DFT results

When Cs₃CoF₆ (Fm-3m) is calculated with r2SCAN+U, the net magnetic moment μ is 0.00 μB per atom.
We ran r2SCAN+rVV10 on SrMg₄Sb₂Te₂ (R-3m) and found that its net magnetic moment μ is 0.00 μB per atom.